Relaxed structures from a DFT study of Zn on Cu's site in Cu2O (Pn-3m)

They can include metastable forms, forms that only their symmetry keeps from distorting, and reference structures, such as a clean host or a free molecule. Many lattices were held, and may come from another functional. Learned potentials proposed many of the starting structures, and made any amorphous part.

A supercell with the defect (79 Cu, 40 O and 1 Zn atoms, charge -1), relaxed in r2SCAN:
120
Lattice="-8.494 4.247 8.494 8.494 -8.494 4.247 8.494 4.247 8.494" pbc="T T T"
Cu -0.005 0.019 0.086
Cu 2.098 -0.034 2.173
O 3.092 -1.164 3.229
Cu 4.353 -4.261 4.152
Cu 4.188 -0.072 4.226
Cu 6.364 -6.347 4.29
Cu -0.041 -0.006 4.313
Cu 2.084 2.064 4.282
Cu 1.99 -2.15 4.352
O 5.48 -3.172 5.203
O 5.285 0.986 5.257
O -3.265 1.087 5.328
O 1.046 1.022 5.386
Cu 6.478 -4.218 6.333
Cu 4.315 -2.194 6.273
Cu 6.372 -0.041 6.33
Cu 4.278 2.087 6.335
Cu 8.477 -6.373 6.422
Cu 2.141 -0.056 6.402
Cu -2.18 0.067 6.402
Cu -4.329 2.135 6.404
Cu 0.006 2.134 6.416
O 3.237 -1.166 7.381
O 7.446 -1.069 7.415
O 3.288 3.213 7.403
O 7.405 -5.317 7.479
O -1.115 -0.944 7.5
O -5.369 3.182 7.503
O -1.036 3.23 7.463
O 7.429 3.182 7.542
Cu 6.305 -6.354 8.521
Cu 8.491 -4.265 8.526
Cu 6.39 -2.15 8.464
Cu 2.149 -2.112 8.533
Cu 10.657 -2.149 8.484
Cu 4.248 -0.066 8.457
Cu 8.456 0 8.523
Cu 0.031 0.06 8.521
Cu 2.223 2.148 8.459
Cu -2.109 2.171 8.52
Cu -4.272 4.254 8.514
Cu 4.162 -4.279 8.58
Cu 6.338 2.106 8.555
O 5.329 -3.21 9.529
O 1.177 1.081 9.53
O 1.056 -3.179 9.564
O 9.586 -3.204 9.551
O 5.253 1.015 9.559
O -3.172 1.094 9.566
O 9.487 1.06 9.622
Cu 12.832 -2.209 10.447
Cu 10.667 -0.037 10.51
Cu 0.088 2.163 10.538
Cu -2.095 4.304 10.53
Cu 2.09 -4.252 10.649
Cu 6.402 -4.233 10.613
Cu 10.685 -4.247 10.594
Cu -0.005 -2.13 10.632
Cu 4.27 -2.148 10.595
Cu 8.54 -2.109 10.599
Cu -2.107 0.015 10.615
Cu 2.18 -0.021 10.604
Cu 6.369 -0.009 10.602
Cu -4.29 2.102 10.629
Cu 4.217 2.119 10.604
Cu 2.136 4.297 10.559
Cu 8.442 2.134 10.689
Cu 6.331 4.303 10.65
O 11.826 -1.086 11.472
O -0.998 3.243 11.547
O 7.483 -1.03 11.649
O 3.163 3.214 11.64
O -1.069 -1.067 11.686
O 3.199 -1.11 11.675
O 7.374 3.226 11.716
Cu -1.984 2.154 12.647
Cu 8.552 -4.178 12.718
Cu 6.4 -2.093 12.691
Cu 10.753 -2.051 12.655
Cu 0.018 -0.004 12.729
Cu 4.245 -0.034 12.739
Cu 2.145 2.129 12.719
Cu -0.014 4.252 12.727
Cu 4.198 4.27 12.733
Cu -2.133 6.31 12.713
Cu 12.79 -4.209 12.761
Cu 2.134 -2.135 12.769
Cu 8.422 0.036 12.827
Cu 6.34 2.124 12.765
Cu 2.012 6.389 12.868
O 5.307 -3.131 13.748
O 9.635 -3.083 13.727
O 5.306 1.017 13.808
O 1.093 1.061 13.78
O 1.076 -3.164 13.865
O 13.757 -3.101 13.871
O 0.985 5.255 13.895
O 9.446 1.031 13.992
Zn 11.07 -0.033 14.377
Cu 4.215 -2.136 14.841
Cu 8.483 -2.149 14.83
Cu 0.02 2.125 14.836
Cu 2.115 -0.022 14.854
Cu 6.383 -0.033 14.879
Cu 4.249 2.098 14.85
Cu 2.111 4.21 14.898
Cu 12.64 -2.104 14.979
Cu 8.4 2.149 14.985
Cu -0.044 6.34 14.962
O 3.114 -1.133 15.922
O 7.446 -1.105 15.943
O 3.224 3.176 15.927
O 11.51 -1.028 16.033
Cu 4.25 -0.108 16.94
Cu 6.396 2.106 16.983
Cu 4.277 4.252 16.996
Cu 8.442 -0.024 17.061
Cu 2.071 6.372 17.07
O 5.395 0.908 17.953
Cu 6.417 -0.071 19.119
